DFT results

[r2SCAN] ordered In0.6Ga0.4As (space group R3m, No. 160), (0001)-plane biaxial strain: -1.5%: strain perpendicular to the (0001) plane = 0.806 %
[r2SCAN+rVV10] TaMoSe2Te2 (space group P3m1, No. 156), (0001)-plane biaxial strain: +0.8%: strain perpendicular to the (0001) plane = -0.317 %